Simulation summary

With r2SCAN, we obtain for YCu<sub>2</sub>O<sub>4</sub> (I4<sub>1</sub>/a, No. 88) a density of states within about 0.4 eV of the Fermi level of 0.235 states/eV per atom, a spin polarisation near the Fermi level of 86.74 % and a largest spin moment on one atom of 0.322 μB.